Computed values

At the DFT-PBE level, LiNbSO (Pmm2, no. 25) (remark: without LO-TO splitting) shows a highest-frequency Γ mode without LO–TO splitting of 446 cm⁻¹.